First-principles data

At the r²SCAN level, Cd3Zn on amorphous Al2O3 (remark: a learned potential made the glass; this method failed a lab check: effective work function on HfO₂) shows an effective work function of 3.729 eV.
According to a dielectric-dependent hybrid + spin-orbit coupling, KTaO3/Sr0.5Pb0.5SnO3 on SrSnO3(001) has a hole barrier from the first layer into the second of -0.542 eV, a theoretical first layer's gap of 3.658 eV and a theoretical second layer's gap of 3.318 eV.
At the r2SCAN+rVV10 level, orthorhombic LaScO3(111) deposited on rhombohedral RbHoSe2(10-14) shows a work of separation of 1.07 J/m², a shortest distance across of 2.18 Å and an interface dipole of -1.26 eV.
According to a dielectric-dependent hybrid + spin-orbit coupling, the Ba0.5Pb0.5HfO3/Ba0.5Pb0.5Sn0.75Ti0.25O3 heterojunction, coherently strained to (001)-oriented Ba0.5Pb0.5HfO3 (remark: this method failed a lab check: barrier for electrons) has an electron barrier from the first layer into the second of -1.066 eV.
At the r2SCAN+rVV10 with HSE06 band edges level, Fm-3m PtSn2(111) on P63/mmc Li3As(0001) (remark: this method failed a lab check: a barrier's change between two metals on one substrate) shows an electron barrier of -0.36 eV and a hole barrier of 1.44 eV.
At the r2SCAN+rVV10 level, the Sb(0001)–zircon-structured YVO4(100) interface shows a spacing of 2.50 Å.
According to r2SCAN with HSE06's opening, a-SiO2/largely crystalline HfO2 with a layer of (Sn,Ti)Ox, Sn:Ti = 75:25 (remark: a learned potential made the glass) has a theoretical slab gap of 3.690 eV.
At the r2SCAN with HSE06 band edges level, a TiAl/3C-SiC(100) Schottky contact (remark: this method failed its lab check) shows an electron barrier of 0.44 eV and a hole barrier of 1.78 eV.
At the r2SCAN+rVV10 level, the Mo(110)–B-type pentoxide-structured Nb2O5(111) interface shows a spacing of 1.34 Å.
According to r2SCAN with HSE06 band edges, an In/AlGaAs2(001) Schottky contact (remark: this method failed a lab check: a barrier's change between two contacts on one III–V crystal; this method failed a lab check: a barrier's change between two nitrides or other such compounds on Si or Ge) has an electron barrier of 1.15 eV and a hole barrier of 0.59 eV.
At the HSE06 + spin-orbit coupling level, the Hg0.125Zn0.875Te/Zn0.1875Cd0.8125S0.4375Te0.5625 heterojunction, coherently strained to (001)-oriented GaSb shows an electron barrier from the first layer into the second of -0.635 eV, a hole barrier from the first layer into the second of 0.377 eV, a theoretical first layer's gap of 1.595 eV and a theoretical second layer's gap of 1.337 eV.
At the r²SCAN level, a Sm/GaSb(100) Schottky contact shows an interface energy of -3.09 J/m².